Computed values

Q: What does RPBE//rev-vdW-DF2 give for CH2CH2OH(ad) on a Mo(110) slab preloaded with 2.3 C5H4Et groups per nm² (cell cross-section 1.75 nm^2) (remark: the same calculation in rev-vdW-DF2 missed its lab check on clean surfaces; the clean surface was searched harder than the layer; the clean surface's cell may differ in width)?
A: The ΔE_ads relative to the clean surface (positive = weaker adsorption) is 1.44 eV.

Q: What does rev-vdW-DF2 give for adsorbed HCOO on Ru(10-15) bearing 1.2 preadsorbed 2,3-dimethylbutadiene (dmbd) molecules per nm² (1.69 nm² cell, dmbd: 2,3-dimethylbutadiene) (remark: this method missed its lab check on clean surfaces; the clean surface's cell may differ in width)?
A: The ΔE_ads relative to the clean surface (positive = weaker adsorption) is -0.03 eV.

Task: estimate the RPBE//rev-vdW-DF2 result for CH3OH adsorbed on Ir(111) precovered with 1.9 (MeCp) per nm² (1.61 nm² cell) (remark: the same calculation in rev-vdW-DF2 missed its lab check on clean surfaces; the clean surface's cell may differ in width; it binds differently on the clean surface).
Answer: ΔE_ads relative to the clean surface (positive = weaker adsorption) 0.02 eV

Task: estimate the RPBE//rev-vdW-DF2 result for Rh(CH2CHCH2)3* on H-precovered Rh(111), 5.1 H nm⁻² (cell cross-section 1.57 nm^2) (remark: the same calculation in rev-vdW-DF2 missed its lab check on clean surfaces; it may split as it lands).
Answer: ΔE_ads relative to the clean surface (positive = weaker adsorption) 0.12 eV